[ωB97M-V/C-PCM//B3LYP-D4] H3O⁺-mediated hydrolytic rupture of the Sn–N bond of the oxidized tin nitride surface model SnF3-NHSn(OH)3 in aqueous acid, explicit solvation by 3 extra waters, 1 molar etchant, hydrolytic mechanism (remark: this method missed its lab check; the metal has fewer neighbors than in many solids, so may react far more easily than its film; the metal may hold too few waters; ωB97M-V's barriers on metals are below measured ones; forms with a further bridge, which can be much lower, were left out): Gibbs energy barrier at 25 °C (largest rise from the reactants or any minimum reached first) = 96.7 kJ/mol, log10 of the Eyring rate per bond in s⁻¹ (25 °C, 1 mol/L of etchant) = -4.2
[r²SCAN-D4/SMD//B3LYP-D4] aqueous oxidation of the Si-H bond of Si-H at a corner of a ten-atom cage cut from silicon and capped with H, as on a (111) face (a cluster model of silicon) by H2SO5, 3 more explicit waters, c(etchant) = 1 mol/L, etchant preassembled, oxidation in one step (remark: this method missed its lab check; B3LYP-D4 and ωB97M-V disagree, so the saddle may be misplaced): Gibbs energy barrier at 25 °C (largest rise from the reactants or any minimum reached first) = 67.7 kJ/mol, log10 of the Eyring rate per bond in s⁻¹ (25 °C, 1 mol/L of preassociated etchant) = 0.9
[ωB97M-V/C-PCM//B3LYP-D4] the aqueous cleavage of the Si-H bond of Si-H at a corner of a ten-atom cage cut from silicon and capped with H, as on a (111) face (a cluster model of silicon) by HF2⁻ with NH4⁺, 3 further explicit waters, etchant at 1 mol/L, its parts already together, an alternative to the lowest path found, associative path (remark: this method missed its lab check): Gibbs energy barrier at 25 °C (largest rise from the reactants or any minimum reached first) = 131.8 kJ/mol
[ωB97M-V/C-PCM//B3LYP-D4] the aqueous oxidation of the Si-Si bond of Si(SiH3)(OH)2-SiH3 (a cluster model of silicon) by Br2, 3 further explicit waters, etchant at 1 mol/L, one-step oxidation (remark: this method missed its lab check): Gibbs energy barrier at 25 °C (largest rise from the reactants or any minimum reached first) = 69.9 kJ/mol, log10 of the Eyring rate per bond in s⁻¹ (25 °C, 1 mol/L of etchant) = 0.5
[PBE0-D3(BJ)/SMD//B3LYP-D4] aqueous-phase scission of the silicon–oxygen bond in Si(OH)2F-OSi(OH)3 (a molecular model for SiO2) by HF, no further explicit solvent waters, etchant at 1 M, associative pathway (remark: this method missed its lab check): Gibbs energy barrier at 25 °C (largest rise from the reactants or any minimum reached first) = 92.3 kJ/mol, log10 of the Eyring rate per bond in s⁻¹ (25 °C, 1 mol/L of etchant) = -3.4
[ωB97M-V/SMD//B3LYP-D4] Sn-O scission by H3PO4(aq) in Sn(CH3)(OH)2-OSn(OH)2CH3 (Sn-oxo resist cluster model), extra explicit H2O: 3, etchant: 1 mol/L, path: alternative to lowest found, mechanism: metal binds incoming group first (remark: this method missed its lab check; rough, as a constrained structure stands in for a saddle; the metal has fewer neighbors than in many solids, so may react far more easily than its film; the metal may hold too few waters; ωB97M-V's barriers on metals are below measured ones; forms with a further bridge, which can be much lower, were left out): Gibbs energy barrier at 25 °C (largest rise from the reactants or any minimum reached first) = 26.2 kJ/mol
[LC-ωPBE-D3(BJ)/SMD//B3LYP-D4] aqueous-phase scission of the hafnium–oxygen bond in HfF3-OHf(OH)3 (a molecular model for HfO2) by HF, extra explicit H2O: 3, etchant: 1 mol/L, path: alternative to lowest found, mechanism: metal binds incoming group first (remark: this method missed its lab check; the metal has fewer neighbors than in many solids, so may react far more easily than its film; the metal may hold too few waters; ωB97M-V's barriers on metals are below measured ones; forms with a further bridge, which can be much lower, were left out): Gibbs energy barrier at 25 °C (largest rise from the reactants or any minimum reached first) = 65.7 kJ/mol
[ωB97M-V/SMD//B3LYP-D4] In-Sb bond breaking by H2O in the water-solvated In(OH)2(H2O)-SbH2 cluster model of InSb, 3 further explicit waters, in pure water, an alternative to the lowest path found, hydrolysis (remark: this method missed its lab check; rough, as a constrained structure stands in for a saddle; the metal has fewer neighbors than in many solids, so may react far more easily than its film; the metal may hold too few waters; ωB97M-V's barriers on metals are below measured ones): Gibbs energy barrier at 25 °C (largest rise from the reactants or any minimum reached first) = 129.9 kJ/mol